Simulation summary

triclinic C4H10Te [No. 1]
functional: rVV10
ρ_calc: 2.107 g/cm3
mean distance to the closest neighbouring atom: 1.179 Å
lattice parameter a: 4.984 Å
cell parameter along the b axis: 5.379 Å
lattice constant c: 11.01 Å
mean distance between the Te site and its first-shell neighbors: 1.695 Å

trigonal MgV2O6 (magnesium metavanadate) [No. 162]
functional: r²SCAN
ρ_calc: 4.060 g/cm3
mean distance to the closest neighbouring atom: 1.892 Å
lattice parameter a: 4.838 Å
lattice constant c: 4.483 Å
Mg-site bond length averaged over the 6 nearest neighbours: 2.111 Å

rhombohedral TiVO3 [No. 161]
functional: r²SCAN
remark: not the ground state
ρ_calc: 4.692 g/cm3
mean distance to the closest neighbouring atom: 1.944 Å
lattice parameter a: 5.045 Å
lattice constant c: 14.14 Å
V-site bond length averaged over the 6 nearest neighbours: 2.070 Å

rhombohedral COSe [No. 160]
functional: HSE06+D3
ρ_calc: 2.310 g/cm3
mean distance to the closest neighbouring atom: 1.340 Å
lattice parameter a: 6.644 Å
lattice constant c: 6.034 Å
mean distance between the Se site and its first-shell neighbors: 1.702 Å

orthorhombic Co2RhNi2Al5 [No. 38]
functional: GGA-PBEsol
ρ_calc: 6.606 g/cm3
mean distance to the closest neighbouring atom: 2.462 Å
lattice parameter a: 2.843 Å
cell parameter along the b axis: 4.089 Å
lattice constant c: 20.46 Å
Rh-site bond length averaged over the 14 nearest neighbours: 2.677 Å

monoclinic Cs2CaCu2S4 [No. 12]
functional: r²SCAN
ρ_calc: 4.025 g/cm3
mean distance to the closest neighbouring atom: 2.604 Å
lattice parameter a: 15.32 Å
cell parameter along the b axis: 4.004 Å
lattice constant c: 7.972 Å
angle between the a and c axes of the conventional cell: 108.7 deg

orthorhombic Co4VGe [No. 26]
functional: GGA-PBEsol
ρ_calc: 9.138 g/cm3
mean distance to the closest neighbouring atom: 2.366 Å
lattice parameter a: 3.642 Å
cell parameter along the b axis: 7.297 Å
lattice constant c: 4.913 Å
V-site bond length averaged over the 10 nearest neighbours: 2.435 Å

tetragonal HgGaC4N4S4 [No. 82]
functional: r²SCAN
ρ_calc: 2.788 g/cm3
mean distance to the closest neighbouring atom: 1.471 Å
lattice parameter a: 11.09 Å
lattice constant c: 4.873 Å
Ga-site bond length averaged over the 4 nearest neighbours: 1.860 Å